r²SCAN gives an O atom (bonded to 1 Ga and 3 Zn; 2.94 Å from the defect) at an O vacancy holding one H (charge -1; as H on metal; the missing O was bonded to 1 In, 1 Ga and 1 Zn; nearest metals In at 1.6 Å, Ga at 1.7 Å, Zn at 2.5 Å, Zn at 2.7 Å and Ga at 3.7 Å) in a-InGaZnO4 (remark: not checked against measurements; a learned potential made the glass; metals trap two of the electrons, and in HSE06 such forms are almost never as stable as charge +1; without the cell's charged background, about 0.2 eV higher per unit of positive charge; with the core hole its sign may differ) an initial-state oxygen 1s core-electron binding energy minus its mean value in the film without defects of 0.49 eV and a defect-induced initial-state shift in the O 1s binding energy of the same atom of 0.22 eV.